Simulation summary

Task: estimate the r2SCAN with HSE06 band edges result for H_{i} in tetragonal NbO4Y [I41/a, No. 88].
Answer: no-phonon line energy for hole trapping by the defect in charge state -1 3.77 eV, reorganization energy for hole capture by the q = -1 defect 2.43 eV, peak emission energy Eem for hole capture at charge -1 (if radiative) 1.34 eV and emission bandwidth at 300 K for hole capture by a center of charge -1 0.93 eV

Q: What does r2SCAN meta-GGA give for the (001) face of N2Se3Tb4 [C2/m, No. 12] (top layer a half-occupied layer of Se, then Tb, from the bulk band edges) (remark: 4f levels left out)?
A: The EA is 3.80 eV.

Task: estimate the r2SCAN+rVV10 result for TlBeBr3 [C2/m].
Answer: nearest-neighbour bond length d(Be–Br) 2.14 Å and nearest-neighbour bond length d(Tl–Br) 3.30 Å

Task: estimate the HSE06 hybrid DFT result for the (001) face of inverse spinel Fe2MgO4 [Imma, No. 74] (top layer a half-occupied layer of Fe2O4, then Fe, from the bulk band edges).
Answer: IP 8.57 eV